Simulation summary

Formula, Space group, Case, Theory, Remark, Result
Pt5Se8, F-43m, -, r2SCAN, -, density ρ 9.25 g cm⁻³; decomposition energy ΔEd (compound minus competing phases) 54 meV atom⁻¹; cohesive energy of the solid 4.12 eV per atom; D(EF) 0.10 per eV per atom
V4Ba12O19, C2/m, -, r2SCAN, -, shear modulus G 36 GPa; Young's modulus 92 GPa
ScFePd6, Fm-3m, (111) surface, RPBE, -, RPBE-calculated oxygen adsorption energy ΔE_O* 0.17 eV; ΔE_ads(CO) at the RPBE level -1.54 eV; O adsorption energy minus CO adsorption energy (RPBE) 1.713 eV
SnHf, P2_13, -, r2SCAN, -, density ρ 10.99 g cm⁻³; decomposition energy ΔEd (compound minus competing phases) 98 meV atom⁻¹; cohesive energy of the solid 5.11 eV per atom; D(EF) 0.86 per eV per atom
Y2Se2S, Immm, -, r²SCAN+rVV10, -, incompressibility 51 GPa
Hf2K2O5, Pnna, -, "r²SCAN for the defects, against the other code's G0W0 band edges", -, n-type pinning energy below the G0W0 conduction band minimum 1.88 eV
In2AgAsS2, Cc, -, r²SCAN+rVV10, -, magnetic moment per atom 0.00 μB/atom
SnLa3Si, I4/mcm, -, r²SCAN+rVV10, -, mean specific surface energy of the Wulff polyhedron 1.04 J m-2; dominant facet family's share of the equilibrium crystal shape (ECS) area 20 %; flatness of the equilibrium crystal shape 1; crystal elongation from the Wulff construction 1.09; sphericity of the Wulff shape 0.98; 5 nm particle formation energy -0.529 eV per atom
Mg3ZnSe4, P-43m, -, HSE06, -, calculated minimum direct energy gap 3.20 eV; calculated band gap with SOC 3.07 eV
TiZr15Ca16O48, P-1, -, r²SCAN0, -, density ρ 4.65 g cm⁻³; decomposition energy ΔEd (compound minus competing phases) 4 meV atom⁻¹
AuK2AsS4, P2_1/m, -, an optimally tuned hybrid (PBE-based), -, tuned short-range exact-exchange mixing parameter 36.1 %; spread of the Wannier function used for tuning 1.99 Å²
NaKS2, P6_3/mmc, -, r²SCAN+rVV10, -, density ρ 2.01 g cm⁻³; decomposition energy ΔEd (compound minus competing phases) 25 meV atom⁻¹; cohesive energy of the solid 3.11 eV per atom
PdY3Si2, Pnma, -, r2SCAN, -, volume 22.9 Å3/atom
(201)-oriented Y4BSe3 surface, Cmmm, -, r2SCAN, "on (201), with the saddle 1.93 eV below the gas", r2SCAN N2(g) dissociative chemisorption barrier 0.00 eV
Sr2P2S6, P2_1/c, -, DD-r²SCANH with spin-orbit coupling, -, DD-r2SCANH minimum direct gap minus fundamental gap 0.00 eV
CaAs2S2F4, I4/mmm, (110) surface, r2SCAN, perhaps lowered by a distortion, E_surf 0.41 J m-2
Gd2O2Se, P-3m1, -, r2SCAN, -, magnetic moment per atom 0.00 μB/atom
PdNa2S2, Cmc2_1, -, optB86b-vdW, -, magnetic moment per atom 0.00 μB/atom
V3In12NiO28, Imm2, -, r2SCAN, -, calculated energy gap 0.19 eV
(001)-oriented Zn2Au4Ag5 surface, P2/m, -, r2SCAN, -, E_surf 0.94 J m-2
ScBiO4, I4_1md, -, "the study of doping limits (r²SCAN+rVV10, against HSE06's band edges)", -, VBM-referenced Fermi energy at the hole-doping limit 1.28 eV; n-type Fermi-level limit below EC -0.66 eV
ThCu2Ge2, C2/m, (201) surface, r2SCAN, -, E_surf 1.06 J m-2
In2Ag2GeSe6, Cc, -, r²SCAN+rVV10, -, magnetic moment per atom 0.00 μB/atom
SnGa24Si7C8N24, Cm, element: N, "r²SCAN, initial state alone", -, average nitrogen 1s XPS binding energy (initial-state estimate) 395.06 eV; initial-state ΔEB of N 1s (max − min over sites) 0.27 eV
(001)-oriented Ag2BaGeS4 surface, I-42m, -, r²SCAN+rVV10, may be polar, E_surf 0.87 J m-2
Sc7Rh2Te2, Imm2, -, r²SCAN+rVV10, -, incompressibility 84 GPa
Ti3InN, Pm-3m, (100) surface, PET-MAD, -, machine learning force field (MLFF) energy of nondissociative H2O adsorption at MLFF-relaxed geometries -0.73 eV
W2Ta2O11, R-3m, neutral W vacancy defect, r²SCAN+rVV10, -, M_tot(with vacancy) − M_tot(pristine) 0.00 μB
Rh34CS30, Pm-3m, without spin polarization, r2SCAN, -, volume 15.2 Å3/atom
(111)-oriented GaTi2Ge3 surface, Amm2, -, r2SCAN, -, E_surf 1.39 J m-2
LiMgAlSe3, P21, -, r2SCAN, -, density ρ 3.36 g cm⁻³; decomposition energy ΔEd (compound minus competing phases) 3 meV atom⁻¹; cohesive energy of the solid 3.75 eV per atom
Zr4CN3, R-3m, -, r2SCAN, -, shear modulus G 167 GPa; Young's modulus 410 GPa